Calculated properties

LaPdPt₃Al₃ [P2/m] | PBEsol | N(E) within ~0.4 eV of EF: 0.388 states/eV per atom | mixing energy relative to LaPt₄Al₃ and LaPd₄Al₃ in the R3̄m structure: 22.17 meV per atom
TiAl3-type Pd₃In [I4/mmm] | HSE06 | N(E) within ~0.4 eV of EF: 0.290 states/eV per atom
aluminum (Al) [I4/mmm], Pb_Al defect, 1 out of 36 | PBEsol | N(E) within ~0.4 eV of EF: 0.427 states/eV per atom
HgSbAs [P3m1], Si substituting for Sb, 1 in 9 | r2SCAN (remark: doubtful) | N(E) within ~0.4 eV of EF: 0.258 states/eV per atom
CrB-type niobium monoboride [Cmcm] | r2SCAN+D3(BJ)+SOC | N(E) within ~0.4 eV of EF: 0.225 states/eV per atom
La₂Au₆Al [P3̄m1], neutral Auᵢ defect, 27-atom supercell | r2SCAN+D3(BJ)-ATM | N(E) within ~0.4 eV of EF: 0.457 states/eV per atom
PtNiAl₂ [I4̄m2] | HSE06 | N(E) within ~0.4 eV of EF: 0.189 states/eV per atom
Mg₁₄CuBi [P6̄m2] | LDA | N(E) within ~0.4 eV of EF: 0.405 states/eV per atom
beta-zirconium monosilicide, In_Zr defect, 1 out of 12 | HSE06 | N(E) within ~0.4 eV of EF: 0.321 states/eV per atom
Ba₅Ga₅Sn [P6̄m2], Hg_Ga defect (3-fold site), 1 out of 20 | HSE06 | N(E) within ~0.4 eV of EF: 0.279 states/eV per atom
AgAu₃In [C2/c] | r2SCAN-L | N(E) within ~0.4 eV of EF: 0.284 states/eV per atom
VPt₂Se₆ [P3̄1m] | rVV10 | N(E) within ~0.4 eV of EF: 0.537 states/eV per atom | spin polarization ratio near the Fermi energy: 60.44 % | largest local magnetic moment (spin contribution): 1.450 μB
TiMo₂Si₂C₅ [R3m], W_Ti defect, 1 out of 4 | r2SCAN+SOC | N(E) within ~0.4 eV of EF: 0.342 states/eV per atom
SrYPb₆ [Fm3̄m], neutral Sr_Pb defect, 32-atom supercell | r2SCAN | N(E) within ~0.4 eV of EF: 0.432 states/eV per atom
La8SnSb3Te4 [R-3m], neutral La vacancy (next to 3 Sb and 3 Te), 32-atom cell | PBEsol | N(E) within ~0.4 eV of EF: 0.310 states/eV per atom
CaZnSn [F4̄3m], Cd_Sn defect, 1 out of 8 | vdW-DF2 | N(E) within ~0.4 eV of EF: 0.247 states/eV per atom
ZnW₁₇N₁₈ [R3m] | r2SCAN (remark: doubtful: the average over energy may be far from the value at the Fermi level itself, and can even change the other way) | N(E) within ~0.4 eV of EF: 0.430 states/eV per atom
CaCu₃O₄ [Pm3̄n], neutral V_O defect, 32-atom supercell | r2SCAN+rVV10 | N(E) within ~0.4 eV of EF: 0.376 states/eV per atom
TiNbIr₂Co₂ [Amm2] | r2SCAN | N(E) within ~0.4 eV of EF: 0.659 states/eV per atom | mixing energy relative to NbIrCo and TiIrCo in the P63/mmc structure: -5.287 meV per atom
Hf₂ZrFe₉ [R3̄m], Ti_Zr defect, 1 out of 4 | r2SCAN (remark: doubtful) | N(E) within ~0.4 eV of EF: 0.508 states/eV per atom | spin polarization ratio near the Fermi energy: -20.09 % | total magnetic moment per cell: 72.24 μB | largest local magnetic moment (spin contribution): 2.655 μB
Sr₂ZnGeN [P1̄], neutral V_Ge defect, 30-atom supercell | r2SCAN+SOC | N(E) within ~0.4 eV of EF: 0.198 states/eV per atom
ScMn₄Al₈ [C2/m] | PBEsol | N(E) within ~0.4 eV of EF: 0.670 states/eV per atom
Cr₃PtN [Pm3̄m] | HSE06 (remark: not the ground state; doubtful) | N(E) within ~0.4 eV of EF: 0.591 states/eV per atom
A15 triniobium aluminide [Pm3̄n], Cd_Al defect, 25% Cd-doped | WC | N(E) within ~0.4 eV of EF: 1.209 states/eV per atom